We ran PBEsol on Ga2AlInPAs3 (Pmm2, orthorhombic) (superlattice with a 2 + 2 repeat) and found that its electron effective mass is 0.05 m₀. We ran r2SCAN on Mg3ZnSeSTe2 (Pm, monoclinic) (superlattice with a 2 + 2 repeat) and found that its electron effective mass is 0.24 m₀. We ran r2SCAN on BSi2As (I-42d) (remark: doubtful: the gap is so narrow that the bands may be inverted) and found that its electron effective mass is 0.29 m₀. When the rhenium aluminum silicide ReAlSi (P4/nmm, tetragonal) is calculated with r²SCAN-L (remark: doubtful), the electron effective mass is 0.52 m₀. We ran SCAN on Sr2SiGeO6 (P4/mmm, tetragonal) (superlattice with a 1 + 1 repeat) and found that its electron effective mass is 0.26 m₀. We ran PBEsol on Sr2OTe (P4/nmm, tetragonal) and found that its electron effective mass is 0.34 m₀. We ran TASK on the scandium aluminum nitride ScAlN2 (Pmc21, orthorhombic) and found that its electron effective mass is 0.67 m₀. We ran LDA on CuSiAsS (R3m, rhombohedral) (remark: doubtful: the gap is so narrow that the bands may be inverted) and found that its electron effective mass is 0.23 m₀. When ZrTiSi2O8 (I-4m2, tetragonal) (superlattice with a 1 + 1 repeat) is calculated with r2SCAN (remark: doubtful), the electron effective mass is 3.97 m₀. We ran mBJ on yttrium indium oxide (YInO3) (P63/mmc, hexagonal) and found that its electron effective mass is 0.45 m₀. We ran LDA on Zn2SeS (P-4m2, tetragonal) (superlattice with a 4 + 4 repeat) and found that its electron effective mass is 0.11 m₀. We ran PBEsol on RhBiS (P213) and found that its electron effective mass is 0.43 m₀. We ran PBEsol on CuCNSe (P63mc, hexagonal) and found that its electron effective mass is 0.47 m₀. When Ca2Sn4Se3S3 (P2/m, monoclinic) (superlattice with a 1 + 1 repeat) is calculated with r2SCAN, the electron effective mass is 0.22 m₀. When Cs2Pb2AsP (R3m, rhombohedral) (superlattice with a 2 + 2 repeat) is calculated with r2SCAN, the electron effective mass is 0.41 m₀. We ran HSE06 on the silver scandium aluminum oxide Ag2ScAlO4 (P2/m, monoclinic) (superlattice with a 3 + 3 repeat) and found that its electron effective mass is 0.54 m₀.